DFT results

At the PBE+D3 level, a sheet of AlBP$_{2}$ (remark: doubtful: the cell and its end members may not have kept one structure) shows a ΔE$_{mix}$ vs. isostructural 2D BP and 2D AlP of 188.9 meV/atom.